First-principles data

Compound	Space group	Case	Method	Remark	Result	experiment
Sn3Ge3Se5Te	P4mm	+1.6% biaxial strain in the (001) plane	r2SCAN meta-GGA	-	mean atomic volume 27.0 Å3/atom	-
Au4MnGa	Cmmm	-	r2SCAN meta-GGA	-	total magnetic moment per atom 0.70 Bohr magnetons per atom	-
Ta3TiC2Pb2	P3m1	-	RPA@r2SCAN	-	heat of formation -0.38 eV/atom	-
V2NiSe6	C2/m	-	rVV10	without LO-TO splitting	ω_max(Γ) 310 cm-1	-
C14H18Br2At2N2	P-1	-	v2-sregTM	doubtful	mh* (harmonic average over directions) 3.833 m_0	-
FeIrSr	Imma	-	DFT (PBEsol)	-	mean density of states in a window of roughly ±0.2 eV centred on EF 0.857 states/eV per atom; electron spin polarization in an energy window around EF -48.88 %; G_VRH 45.54 GPa; Hill-averaged Young's modulus 120.3 GPa; maximum site-projected spin moment 2.554 μ_B; νH 0.321	-
Au4W	I4/m	-2% uniaxial strain along [100]	EAM (force field)	-	energy difference ΔE with respect to the unstrained lattice 0.991 meV per atom; uniaxial stress (tension positive) -0.870 GPa	-
tetragonal calcium titanate perovskite	-	+1.6% uniaxial strain along [100]	HSE06 hybrid DFT	-	c-axis lattice parameter 7.725 Å; density 4.016 g/cm³; ⟨dNN⟩ 2.040 Å; shortest Ca nearest-neighbour distance 2.442 Å; maximum first-shell bond length around calcium 2.724 Å; average Poisson strain -0.362 %	unstrained CaTiO3 (perovskite, Pnma): density = 4 g/cm³ (approximate); unstrained CaTiO3 (tetragonal I4/mcm): a = 5.498, c = 7.783 Å (high-temperature phase, above 1498 K transition)